With r2SCAN, we obtain for Mn and Sb on each other's sites in SrMnSbF [P4/nmm] (charge: 0) an energy to exchange two nearby atoms of 5.10 eV.

Calculations on the (Cu_Fe + Fe_Cu) defect complex in briartite (Cu₂FeGeS₄) (charge: 0) with r2SCAN yield an energy to exchange two nearby atoms of 0.28 eV.

With r2SCAN, we obtain for Ni and Se on each other's sites in hexagonal NiSe [P63/mmc] (charge: 0) an energy to exchange two nearby atoms of 4.71 eV.

Calculations on Cu and Zn on each other's sites in Cu2ZnSnS4 [I-42m] (charge: 0) with r2SCAN yield an energy to exchange two nearby atoms of 0.20 eV.

With r2SCAN, we obtain for the (Ba_Cu + Cu_Ba) defect complex in Ba2 Cu5 F14 [C2/c] (charge: 0) an energy to exchange two nearby atoms of 2.41 eV.

Calculations on the (Al_La + La_Al) defect complex in Al4 La1 [I4/mmm] (charge: 0) with r2SCAN yield an energy to exchange two nearby atoms of 3.06 eV.

Calculations on Fe and Nb on each other's sites in η-Nb3Fe3N [Fd-3m] (charge: 0) with r2SCAN yield an energy to exchange two nearby atoms of 1.69 eV.

Calculations on B/Cu site exchange in chalcopyrite CuBS2 (charge: 0) with r2SCAN yield an energy to exchange two nearby atoms of 2.48 eV.

With r2SCAN, we obtain for Al and Zn on each other's sites in ZnAlON [Pmc21] (charge: 0) an energy to exchange two nearby atoms of 0.71 eV.

With r2SCAN, we obtain for the (Al_Y + Y_Al) defect complex in Al3 O6 Y1 [C2/c] (charge: 0) an energy to exchange two nearby atoms of 2.37 eV.

Calculations on Ga and Mg on each other's sites in MgGa [I41/a] (charge: 0) with r2SCAN yield an energy to exchange two nearby atoms of 0.85 eV.

Calculations on the (Au_In + In_Au) defect complex in Au3 Ba1 In3 [Pmmn] (charge: 0) with r2SCAN yield an energy to exchange two nearby atoms of 0.56 eV.

With r2SCAN, we obtain for Cu and Gd on each other's sites in Gd3CuO6 [P-1] (charge: 0) (remark: ends as another defect, in which an exchanged atom lies far from the site that it was given) an energy to exchange two nearby atoms of 0.99 eV.

Calculations on Ge and Sn on each other's sites in SnGe3Te4 [R3m] (charge: 0) with r2SCAN+rVV10 yield an energy to exchange two nearby atoms of -0.13 eV.

Calculations on the (Al_Mn + Mn_Al) defect complex in L21 Rh₂MnAl (charge: 0) with r2SCAN yield an energy to exchange two nearby atoms of 0.27 eV.

Calculations on the (Cu_In + In_Cu) defect complex in Cu1 In1 O5 P1 [Pnma] (charge: 0) with r2SCAN yield an energy to exchange two nearby atoms of 1.15 eV.